DFT results

Q: What does PBE0-D3(BJ)//ωB97X-D3(BJ) give for the gas-phase dissociative electron attachment e⁻ + GeH(OH)3 → Ge(OH)3 + H⁻ (remark: not checked against measurements)?
A: The thermochemical threshold at 0 K is 2.77 eV.

Q: What does r²SCAN-D4//PBE0-D3(BJ) give for the gas-phase reaction SiH3Me + H2O → SiH2Me(OH) + H2 (remark: not checked against measurements; the barrier from the reactants' complex may be much higher)?
A: The ΔH‡ (298 K), one step, relative to separated reactants is 134.2 kJ mol⁻¹.

Task: estimate the r²SCAN on r²SCAN+rVV10 geometries result for a surface O atom (bonded to 2 Al, and to Si of the adsorbate; 0.1 Å above the adsorbate-free surface's top heavy atom; one of 2 alike) beside the adsorbed product of the step O-H* + O-SiHCl2* → (O)2SiHCl* + HCl (earlier: SiHCl3 binds at O-H and loses Cl as HCl) on hydroxylated α-Al2O3(0001), with 15.3 bridging OH per nm² (coverage 0.73 per nm²) (remark: the product may have lower forms).
Answer: Bader charge on O in the ground state -1.64 e, final-state Bader charge of O, including the core-hole charge -0.94 e and full span of initial-state O 1s XPS shifts within the set of like atoms (highest − lowest) 0.11 eV

Task: estimate the ωB97M-V//ωB97X-D3(BJ) result for gaseous SiH3(iPr) (name: isopropylsilane).
Answer: energy of the optimised cation relative to the vertically ionised molecule -0.96 eV

Task: estimate the HSE06 hybrid DFT result for As(i) diffusion in bixbyite In2O3 [Ia-3] (path: the lowest for long-range travel, charge +3) (remark: a rival form or path lies close; not checked against measurements).
Answer: ΔVm (> 0 if the migration barrier rises under compression) 5.1 Å^3, strain derivative of the migration barrier for biaxial strain in the (001) plane (tensile positive), minimum over orientations -75 meV/%, rate of change of the diffusion barrier with equibiaxial tensile strain in the (001) plane, highest value over orientations -44 meV/%, lowest (signed) strain coefficient of the migration energy among orientations, under uniaxial tension along [110] -77 meV/% and upper limit over orientations of the slope of hopping barrier versus tensile strain, uniaxial loading along [110] 44 meV/%

Q: What does PBE0-D3(BJ)//ωB97X-D3(BJ) give for gas-phase InOBr fragmenting into InO and atomic bromine (remark: not checked against measurements)?
A: The bond dissociation energy at 0 K is 2.68 eV.

Task: estimate the r²SCAN-D4//ωB97X-D3(BJ) result for the gas-phase ion-pair formation e⁻ + AlCl(NMe3) → Al(NMe3)⁺ + Cl⁻ + e⁻ (remark: not checked against measurements).
Answer: thermochemical threshold at 0 K 6.35 eV

Q: What does r²SCAN ΔSCF on r²SCAN+rVV10 geometries give for a Cl atom (in Cl3Hf; bonded to Hf) of the adsorbed product of the step HfCl4 → HfCl3* + Cl* on clean anatase TiO2(101) (coverage 0.86 per nm²) (remark: its lab check passed, but had no case like this; the product may have lower forms)?
A: The Cl 2p3/2 core-electron binding energy (CEBE) from the adsorbate-free substrate's vacuum level on a scale anchored to one measured line is 203.74 eV.

Task: estimate the optB88-vdW//rev-vdW-DF2 result for the surface reaction SiF3* → SiF2* + F* on the Si-terminated MnP-type RhSi(011) surface (axes b < a < c) (remark: the same calculation in rev-vdW-DF2 missed its lab check).
Answer: activation energy from the adsorbed reactant 0.16 eV

Q: What does HSE06 on r²SCAN geometries give for an O atom (bonded to 1 In and 3 Ga; 2.47 Å from the defect) at an O vacancy (charge 0; the missing O was bonded to 1 In and 3 Ga; nearest metals In at 1.8 Å, Ga at 1.9 Å, Ga at 2.3 Å, Ga at 2.3 Å and Ga at 3.2 Å) in amorphous indium gallium oxide with an atomic In:Ga ratio of 1:2 (remark: such values missed their lab check; a learned potential made the glass)?
A: The ¹⁷O quadrupole coupling constant (C_Q) is 2.85 MHz.

Task: estimate the r2SCAN meta-GGA result for asymmetric CSL boundary of fcc Cu with an S interstitial, Σ75, 52.2°, (3 -4 0)/(2 -11 10) (site ranked 45 of 62 from the most stable by a learned potential, 1.04 solute atoms per nm²) (remark: not checked against measurements; the solute changed the boundary's structure).
Answer: binding energy relative to the solute's most stable bulk Cu site, negative when bound -0.26 eV

Q: What does HSE06-D3(BJ)//r²SCAN+rVV10 give for the reaction O-[C3H9Si]* + Zr(NMe2)4 → O-Zr(NMe2)3* + [C3H9Si]NMe2 (Zr(NMe2)4 = tetrakis(dimethylamido)zirconium) at a full inhibitor layer of (dimethylamino)trimethylsilane (bound by SiMe3(NMe2) + H* → SiC3H9* + C2H7N; 3.0 per nm²), less one molecule per cell, on hydroxylated monoclinic ZrO2(-111) with 4.5 bridging OH nm⁻² (1.33 nm² cell) (remark: not checked against measurements)?
A: The reaction energy from the separated reactants to the adsorbed products is -0.27 eV and the overall reaction energy, separated reactants to separated products is -0.49 eV.

Task: estimate the ωB97M-V//ωB97X-D3(BJ) result for the electron-impact fragmentation of CF3CN gas into the positive ion CF3⁺ and the negative ion CN⁻ (parent molecule: trifluoroacetonitrile) (remark: not checked against measurements).
Answer: thermochemical threshold at 0 K 9.84 eV

Task: estimate the ωB97X-D3(BJ) result for the product complex of the gas-phase ligand exchange Al(CH3CH(CH3)O)(CH3)2 + SiH2Cl2 → Al(CH3)2Cl + SiH2ClOCH(CH3)2 (singlet).
Answer: aluminum–oxygen distance for the bond that the reaction cleaves 1.97 Å, Al–O Mayer BO (bond cleaved in the reaction) 0.44, silicon–chlorine distance for the bond that the reaction cleaves 2.88 Å, Si–Cl Mayer BO (bond cleaved in the reaction) 0.20, r_Al–Cl (bond formed during the reaction) 2.18 Å and Al–Cl Mayer BO (bond made in the reaction) 0.90

Task: estimate the HISS result for a vacancy on the Si sublattice (V(Si)) in zinc-blende Si0.5Ge0.5 [F-43m] (an ordered alloy, net spin 2 μB at charge -2 and 1 μB at charge -3) (remark: the spin is unsure; one charge would lose its carrier to a band; such values missed their lab check).
Answer: vertical absorption energy for exciting an electron from the defect at charge -3 to the conduction band 0.17 eV and classical (Franck-Condon) emission energy for radiative hole capture at charge -3 1.19 eV

Task: estimate the r2SCAN meta-GGA result for the 11 O atoms (those within 4 Å of the defect) at an O vacancy (charge +2; the missing O was bonded to 2 In, 1 Ga and 1 Zn; nearest metals In at 2.3 Å, Zn at 2.4 Å, In at 2.5 Å, Ga at 2.8 Å and Zn at 3.3 Å) in amorphous InGaZnO4 (remark: not checked against measurements; a learned potential made the glass; without the cell's charged background, about 0.2 eV higher per unit of positive charge).
Answer: initial-state ⟨EB(defect) − EB(no defect)⟩ for the O 1s level of the same atoms 0.17 eV

Task: estimate the HSE06 hybrid DFT result for missing O atom near the interface of amorphous HfO2 with amorphous In3GaZn2O8 (2.5 Å into the amorphous In3GaZn2O8 from interface 1, at a site bonded to 3 In + 1 Zn, Fermi level at the VBM of amorphous In3GaZn2O8, against O2 molecules) (remark: one site in one model; not checked against measurements).
Answer: formation energy of the +1 charge state 1.21 eV and formation energy of the 0 charge state 3.34 eV

Task: estimate the RPBE on rescaled rev-vdW-DF2 geometries result for substitutional Zn at a lattice site 0.7 Å below the stepped Mo(321) surface (remark: the same calculation in rev-vdW-DF2 missed its lab check on pure metals).
Answer: substitutional energy of Zn at the Mo site (μ_Zn and μ_Mo from the pure solids) -0.43 eV and segregation energy E_seg with respect to the same type of site at a depth of 4.0 Å (negative if this site is favoured) -1.00 eV

Task: estimate the HISS result for an N dangling bond (backed by two Si) with added H near the interface of SiO2 on Si3N4 (3.7 Å into the amorphous Si3N4 from interface 2) (remark: one site in one model; shallow levels aren't counted; a lower structure may be missing).
Answer: most stable charge state over the full EF range of the a-Si3N4 bandgap 0.00 e

Q: What does RPBE//rev-vdW-DF2 give for the Mo2N(001) slab (β phase, Mo/N termination) with MoO2(NH3)Cl adsorbed (remark: the same calculation in rev-vdW-DF2 missed its lab check; some starts fell apart, so it may be short-lived)?
A: The formation energy w.r.t. Mo(s) + HCl(g) + NH3(g) + H2O(g) + H2(g) is -3.28 eV.

Q: What does r2SCAN meta-GGA give for the Cu interstitial (Cu(i)) in quartz (SiO2) [P3_221] (in its lowest form at each charge) (remark: a doubtful state; not checked against measurements)?
A: The (-/+) charge transition level above the VBM is 4.95 eV, the ∂(ε(+1/-1) − E_VBM)/∂P is 89 meV/GPa and the pressure coefficient of the depth of the (+1/-1) charge transition level below the conduction band edge is 4 meV/GPa.

Task: estimate the HSE06 on r²SCAN+rVV10 geometries result for polar orthorhombic Hf0.5Zr0.5O2 (space group 29) with cation-site Al at 6.25% and compensating O vacancies on 1.56% of the O sublattice ((111) film at -1% biaxial strain, one quasi-random Hf15Zr15Al2O63 cell, uniform polarization reversal with oxygen crossing the cation planes, through Pbcm).
Answer: calculated bandgap energy (at the transition state) 4.9 eV

Q: What does B2GP-PLYP-D3(BJ)//ωB97X-D3(BJ) give for the gas-phase DEA channel ZnCl(OH) + e⁻ → ZnCl + OH⁻ (remark: not checked against measurements)?
A: The thermochemical threshold at 0 K is 2.37 eV.

Q: What does rev-vdW-DF2 give for the Al[N(CH3)2]3F adsorbate on the Al-terminated Al3Ti(110) slab?
A: The net adsorbate charge (Bader partitioning of the electron density) is -1.13 e, the work function shift on adsorption at 1 adsorbate per 1.87 nm² is -0.46 eV and the highest-frequency harmonic mode of the adsorbate is 3070 cm⁻¹.